{"formula": "CuInSe2", "sg": "I-42m", "xc": "PET-MAD-S 1.6 (machine-learned potential)", "energy of formation [eV per atom]": -0.5, "experiment": "CuInSe2 (I-42d): formation enthalpy -200 kJ/mol"}
{"formula": "MgPbSnSe3", "sg": "P3m1", "xc": "PET-OMAD-S (machine-learned potential)", "volume [Å³ per atom]": 25}
{"formula": "AlBaGe", "sg": "#194", "case": "neutral barium self-interstitial, cell size N_atoms = 48", "xc": "HSE06", "density of states within about 0.4 eV of the Fermi level [states/eV per atom]": 0.344}
{"formula": "Ni₃Pd₃Co₄", "sg": "#8", "xc": "r2SCAN", "lattice constant a [Å]": 15.90, "lattice constant b [Å]": 2.602, "lattice constant c [Å]": 6.091}
{"formula": "Y3NiSn5", "sg": "P-62m", "case": "(10-10) surface, 13.3 Å film", "xc": "PBEsol", "density of states within about 0.2 eV of the Fermi level [states/eV per atom]": 0.549}
{"formula": "ordered Al₀.₇₅Ga₀.₂₅O", "sg": "#5", "xc": "PBEsol", "static permittivity": 11}
{"formula": "SnCo₂Mn", "sg": "#225", "case": "rhodium at the cobalt position, substitution level 1/16", "xc": "r2SCAN", "density of states within about 0.4 eV of the Fermi level [states/eV per atom]": 0.535, "net spin moment of the cell [μB]": 41.75, "largest spin moment on one atom [μB]": 3.509}
{"formula": "Ir₅TiSc₄", "sg": "#123", "case": "zirconium at the titanium position, substitution level 1/4", "xc": "PBEsol", "lattice constant a [Å]": 3.097, "lattice constant c [Å]": 16.75, "mean distance from the doped site to its 8 nearest neighbours [Å]": 2.734, "change in volume per atom [%]": 0.906}